First-principles data

- β-cupric selenide: TPSS (remark: doubtful: it includes the strain energy of another functional's geometry) ΔE relative to P63/mmc -13.89 meV/atom